First-principles data

1. the gas-phase dissociative ionization e⁻ + Mg(OH)(Me-amd) → Mg(OH) + Me-amd⁺ (rearranged) + 2 e⁻, Me-amd: N,N'-dimethylacetamidinato: CCSD(T)//ωB97X-D3(BJ) (remark: not checked against measurements) thermodynamic threshold energy at 0 K 12.66 eV
2. gas-phase dissociative ionization e⁻ + Hf(EtCp)(NMe2) → Hf(EtCp) + NMe2⁺ (rearranged) + 2 e⁻: ωB97M-V//ωB97X-D3(BJ) (remark: not checked against measurements; spin-contaminated) thermodynamic threshold energy at 0 K 9.62 eV
3. gas-phase ion-pair formation e⁻ + InCl2(hfac) → InCl(hfac)⁺ + Cl⁻ + e⁻, hfac: hexafluoroacetylacetonato: ωB97M-V//ωB97X-D3(BJ) (remark: not checked against measurements) thermodynamic threshold energy at 0 K 7.98 eV
4. gas-phase dissociative electron attachment e⁻ + CoCp(CO)(NCMe) → Co(CO)(NCMe) + Cp⁻, NCMe: acetonitrile: ωB97M-V//ωB97X-D3(BJ) (remark: not checked against measurements; a ground state's spin is unsure) thermodynamic threshold energy at 0 K 0.92 eV
5. the gas-phase ion-pair formation e⁻ + LaH(NEtMe)2 → LaH(NEtMe)⁺ (rearranged) + NEtMe⁻ + e⁻: r²SCAN-D4//ωB97X-D3(BJ) (remark: not checked against measurements) thermodynamic threshold energy at 0 K 7.77 eV
6. the gas-phase dissociative ionization e⁻ + AsMe2(NEtMe) → AsMe(NEtMe)⁺ + CH3 + 2 e⁻: B2GP-PLYP-D3(BJ)//ωB97X-D3(BJ) (remark: not checked against measurements) thermodynamic threshold energy at 0 K 8.71 eV
7. gas-phase dissociative electron attachment e⁻ + GaPhCl2 → GaCl2⁻ + Ph: CCSD(T)//ωB97X-D3(BJ) (remark: not checked against measurements) thermodynamic threshold energy at 0 K 0.69 eV
8. reaction TaCl4(NiPr2)(g) + e⁻ → TaCl4⁻(g) + NiPr2(g): PBE0-D3(BJ)//ωB97X-D3(BJ) (remark: not checked against measurements; a ground state's spin is unsure) thermodynamic threshold energy at 0 K 1.43 eV
9. gas-phase ion-pair formation e⁻ + NbEtF4 → NbEtF3⁺ + F⁻ + e⁻: CCSD(T)//ωB97X-D3(BJ) (remark: not checked against measurements) thermodynamic threshold energy at 0 K 9.38 eV
10. electron-impact ion-pair formation from gas-phase PtBr2(CO)2 producing PtBr2(CO)⁻ and CO⁺: CCSD(T)//ωB97X-D3(BJ) (remark: not checked against measurements) thermodynamic threshold energy at 0 K 12.47 eV
11. gas-phase dissociative ionization e⁻ + Sc(NH2)(OiPr)2 → Sc(OiPr)2 + NH2⁺ + 2 e⁻: B2GP-PLYP-D3(BJ)//ωB97X-D3(BJ) (remark: not checked against measurements) thermodynamic threshold energy at 0 K 15.30 eV
12. gas-phase dissociative ionization e⁻ + Co(C2Me2)(CO)2(NO) → Co(C2Me2)(CO)2⁺ + NO + 2 e⁻, C2Me2: 2-butyne: PBE0-D3(BJ)//ωB97X-D3(BJ) (remark: not checked against measurements) thermodynamic threshold energy at 0 K 7.82 eV
13. gas-phase ion-pair formation e⁻ + NbF5(NMe3) → NbF4(NMe3)⁺ + F⁻ + e⁻: PBE0-D3(BJ)//ωB97X-D3(BJ) (remark: not checked against measurements) thermodynamic threshold energy at 0 K 8.81 eV
14. gas-phase dissociative ionization e⁻ + TaCl4(SMe) → TaCl4 + SMe⁺ (rearranged) + 2 e⁻: B2GP-PLYP-D3(BJ)//ωB97X-D3(BJ) (remark: not checked against measurements) thermodynamic threshold energy at 0 K 10.84 eV
15. dissociative attachment of an electron to an isolated MoO2Cl2(thf) molecule to give atomic chlorine and a MoO2Cl(thf)⁻ anion made up of loosely bound fragments, thf: tetrahydrofuran: r²SCAN-D4//ωB97X-D3(BJ) (remark: not checked against measurements; a ground state's spin is unsure) thermodynamic threshold energy at 0 K 2.25 eV
16. gas-phase dissociative electron attachment e⁻ + SiEt(OMe)3 → Si(OMe)3⁻ + C2H5: CCSD(T)//ωB97X-D3(BJ) (remark: not checked against measurements) thermodynamic threshold energy at 0 K 2.56 eV
17. gas-phase dissociative ionization e⁻ + VPhCl3 → VPhCl2⁺ (rearranged) + Cl + 2 e⁻: B2GP-PLYP-D3(BJ)//ωB97X-D3(BJ) (remark: not checked against measurements) thermodynamic threshold energy at 0 K 11.28 eV
18. gas-phase ion-pair formation e⁻ + Nb(O)HEt2 → NbHEt2⁺ + O⁻ + e⁻: r²SCAN-D4//ωB97X-D3(BJ) (remark: not checked against measurements) thermodynamic threshold energy at 0 K 12.54 eV
19. gas-phase dissociative electron attachment e⁻ + VO(OEt)3 → VO(OEt)2 + OEt⁻: PBE0-D3(BJ)//ωB97X-D3(BJ) (remark: not checked against measurements) thermodynamic threshold energy at 0 K 1.96 eV
20. gas-phase dissociative ionization e⁻ + AlMe2(CH2Ph) → AlMe(CH2Ph) + CH3⁺ + 2 e⁻: CCSD(T)//ωB97X-D3(BJ) (remark: not checked against measurements) thermodynamic threshold energy at 0 K 13.35 eV
21. electron attachment to an isolated Mn(CF3)(CO)4 molecule with dissociation into neutral Mn(CO)4 and the CF3⁻ anion: B2GP-PLYP-D3(BJ)//ωB97X-D3(BJ) (remark: not checked against measurements; a ground state's spin is unsure; spin-contaminated) thermodynamic threshold energy at 0 K 1.26 eV
22. gas-phase dissociative ionization e⁻ + La(SMe)3 → La(SMe)2 + SMe⁺ (rearranged) + 2 e⁻: B2GP-PLYP-D3(BJ)//ωB97X-D3(BJ) (remark: not checked against measurements) thermodynamic threshold energy at 0 K 11.80 eV
23. the gas-phase dissociative electron attachment e⁻ + BMe2(CH2Ph) → BMe(CH2Ph) + CH3⁻: PBE0-D3(BJ)//ωB97X-D3(BJ) (remark: not checked against measurements) thermodynamic threshold energy at 0 K 4.39 eV
24. the gas-phase dissociative ionization e⁻ + Hdmamp → CH3C(CH2)(CH3)OH + NMe2⁺ (rearranged) + 2 e⁻, parent molecule: 1-dimethylamino-2-methyl-2-propanol: PBE0-D3(BJ)//ωB97X-D3(BJ) thermodynamic threshold energy at 0 K 9.09 eV
25. the gas-phase dissociative ionization e⁻ + Hf(OMe)3(OSiMe3) → Hf(OMe)2(OSiMe3)⁺ (rearranged) + OCH3 + 2 e⁻: ωB97M-V//ωB97X-D3(BJ) (remark: not checked against measurements) thermodynamic threshold energy at 0 K 10.70 eV
26. gas-phase dissociative electron attachment e⁻ + GaMe2(OAc) → GaMe2 + OAc⁻: CCSD(T)//ωB97X-D3(BJ) (remark: not checked against measurements) thermodynamic threshold energy at 0 K 1.93 eV
27. gas-phase dissociative electron attachment e⁻ + GaMe(NHtBu) → GaMe + NHtBu⁻: CCSD(T)//ωB97X-D3(BJ) (remark: not checked against measurements) thermodynamic threshold energy at 0 K 1.10 eV
28. gas-phase electron-impact dissociative ionization BH2(NiPr2) + e⁻ → H⁺ + BH(NiPr2) + 2e⁻: PBE0-D3(BJ)//ωB97X-D3(BJ) (remark: not checked against measurements) thermodynamic threshold energy at 0 K 17.95 eV
29. the gas-phase dissociative electron attachment e⁻ + SbMe2(tBu) → SbMe(tBu) + CH3⁻: r²SCAN-D4//ωB97X-D3(BJ) (remark: not checked against measurements) thermodynamic threshold energy at 0 K 2.43 eV
30. gas-phase dissociative electron attachment e⁻ + VH(NHMe)3 → V(NHMe)3⁻ + H: r²SCAN-D4//ωB97X-D3(BJ) (remark: not checked against measurements) thermodynamic threshold energy at 0 K 2.31 eV
31. the gas-phase dissociative ionization e⁻ + SnH3(OSiMe3) → SnH2(OSiMe3)⁺ (rearranged) + H + 2 e⁻: CCSD(T)//ωB97X-D3(BJ) (remark: not checked against measurements) thermodynamic threshold energy at 0 K 9.61 eV
32. gas-phase dissociative electron attachment e⁻ + TeMe(NHtBu) → TeMe⁻ + NHtBu: PBE0-D3(BJ)//ωB97X-D3(BJ) (remark: not checked against measurements) thermodynamic threshold energy at 0 K 0.37 eV